Formula; System; Method; Remark; Result
clean copper (111) surface; ordered monolayer of the thiol C12H23F3S (R-SH → RS* + ½ H2, R = 12,12,12-trifluorododecyl); optB88-vdW on rev-vdW-DF2 geometries; "this kind of calculation missed its lab check; without the metal adatoms that real thiolates bind"; most stable coverage by energy per molecule (among 3.04, 3.64 and 4.55) 3.04 molecules/nm²
bare monoclinic HfO2(-111); ordered monolayer of the thiol C11H24S (R-SH → RS* + H*, R = undecyl, H* on a surface anion); rev-vdW-DF2; "this kind of calculation missed its lab check; at one density or more, protons moved, so the layer isn't quite the equation's product"; packing density with the lower energy per molecule (2.29 vs. 4.58) 2.29 molecules/nm²
pristine α-Al2O3(0001); ordered monolayer of the carboxylic acid C7H6O2 (R-COOH → RCOO* + H*, R = phenyl, H* on a surface anion); r2SCAN+rVV10 on rev-vdW-DF2 geometries; this kind of calculation missed its lab check; most stable coverage by energy per molecule (among 2.56, 3.41 and 5.11) 3.41 molecules/nm²